According to r2SCAN, from the elastic constants, NaCuZrSe3 (Pnma) has a longitudinal sound speed of a polycrystal of 3.47 km/s, a shear sound speed of a polycrystal of 1.86 km/s and a Debye temperature from the elastic constants of 206 K.

According to r2SCAN, from the elastic constants, Cu$_{16}$CdFe$_7$Sn$_8$Se$_{32}$ (I-42m, #121) has a longitudinal sound speed of a polycrystal of 4.14 km/s, a shear sound speed of a polycrystal of 2.08 km/s and a Debye temperature from the elastic constants of 241 K.

According to r2SCAN+rVV10, from the elastic constants, Tl3BS3 (P21/m) has a longitudinal sound speed of a polycrystal of 2.26 km/s, a shear sound speed of a polycrystal of 1.12 km/s and a Debye temperature from the elastic constants of 126 K.

At the r2SCAN, from the elastic constants level, La$_8$YSc$_7$O$_{24}$ (P-1, #2) shows a longitudinal sound speed of a polycrystal of 6.85 km/s, a shear sound speed of a polycrystal of 3.75 km/s and a Debye temperature from the elastic constants of 522 K.

According to r2SCAN+U, from the elastic constants, ScWO$_4$ (Cmmm, #65) has a longitudinal sound speed of a polycrystal of 7.14 km/s, a shear sound speed of a polycrystal of 3.83 km/s and a Debye temperature from the elastic constants of 547 K.

According to r2SCAN, from the elastic constants, Ag8InAl7Te16 (I-4) has a longitudinal sound speed of a polycrystal of 3.59 km/s, a shear sound speed of a polycrystal of 1.78 km/s and a Debye temperature from the elastic constants of 187 K.

According to r2SCAN, from the elastic constants, Hf$_3$ZnO (Cmcm, #63) has a longitudinal sound speed of a polycrystal of 4.69 km/s, a shear sound speed of a polycrystal of 2.64 km/s and a Debye temperature from the elastic constants of 343 K.

According to r2SCAN, from the elastic constants, Sc4Se3S (Cmmm) has a longitudinal sound speed of a polycrystal of 5.70 km/s, a shear sound speed of a polycrystal of 3.15 km/s and a Debye temperature from the elastic constants of 377 K.

At the r2SCAN+rVV10, from the elastic constants level, AgIn2AsSe2 (I-4m2) shows a longitudinal sound speed of a polycrystal of 3.68 km/s, a shear sound speed of a polycrystal of 1.69 km/s and a Debye temperature from the elastic constants of 185 K.

According to r2SCAN+rVV10, from the elastic constants, Hg5TeSe4 (P3m1) has a longitudinal sound speed of a polycrystal of 2.87 km/s, a shear sound speed of a polycrystal of 1.21 km/s and a Debye temperature from the elastic constants of 130 K.

According to r2SCAN, from the elastic constants, FeAsTe (P21/c) has a longitudinal sound speed of a polycrystal of 5.60 km/s, a shear sound speed of a polycrystal of 3.53 km/s and a Debye temperature from the elastic constants of 440 K.

At the r2SCAN+rVV10, from the elastic constants level, Sc$_5$Sb$_2$Se (Pnma, #62) shows a longitudinal sound speed of a polycrystal of 5.26 km/s, a shear sound speed of a polycrystal of 2.94 km/s and a Debye temperature from the elastic constants of 347 K.

According to r2SCAN, from the elastic constants, Ti$_4$AgGaC$_2$ (P-6m2, #187) has a longitudinal sound speed of a polycrystal of 6.46 km/s, a shear sound speed of a polycrystal of 3.66 km/s and a Debye temperature from the elastic constants of 496 K.

According to r2SCAN, from the elastic constants, Y$_2$Te$_3$ (Fddd, #70) has a longitudinal sound speed of a polycrystal of 3.45 km/s, a shear sound speed of a polycrystal of 2.05 km/s and a Debye temperature from the elastic constants of 205 K.

According to r2SCAN+U, from the elastic constants, Na$_{12}$Co$_4$NbO$_4$(CO$_3$)$_4$(PO$_4$)$_3$ (P1, #1) has a longitudinal sound speed of a polycrystal of 5.51 km/s, a shear sound speed of a polycrystal of 2.67 km/s and a Debye temperature from the elastic constants of 387 K.

At the r2SCAN, from the elastic constants level, GdMnAl$_4$ (Pmma, #51) shows a longitudinal sound speed of a polycrystal of 5.90 km/s, a shear sound speed of a polycrystal of 3.62 km/s and a Debye temperature from the elastic constants of 455 K.